Simulation summary

Sr$_{8}$Au$_{2}$Se$_{7}$ (R$\bar{3}$m, no. 166), spin polarization neglected | r2SCAN+rVV10 | ΔH$_{f}$ -2.1 eV per atom
Mo$_{3}$Se$_{4}$ (R$\bar{3}$, no. 148) | DFT (r2SCAN) | B$_{0}$ 31 GPa
orthorhombic ZnTa$_{2}$O$_{6}$ | G0W0@r2SCAN (with r2SCAN's spin-orbit coupling added) | calculated minimum direct band gap (G0W0+SOC) 6.06 eV | smallest vertical gap minus band gap by single-shot GW including spin-orbit effects 0.12 eV
MgS$_{2}$O$_{7}$ (P1, no. 1) | DFT (r2SCAN) | optical dielectric constant calculated with r2SCAN 2.35
MgBe2Zn2Po5 (C2), (321) surface | DFT (r2SCAN) | γ$_{surf}$ 0.3 J/m^2
CsInS$_{2}$ (C2/c, no. 15) | r2SCAN+rVV10 | volume 31 Å^3/atom
CaAuC4 (P6/mmm), (0001) surface | DFT (r2SCAN) | γ$_{surf}$ 0.3 J/m^2
Li16Zn8Al16Se37S2 (P1), gap: HSE06 | the Bethe-Salpeter equation (on r2SCAN's bands, from HSE06's gap) | first optically allowed excitonic transition energy (using the HSE06 bandgap) 2.78 eV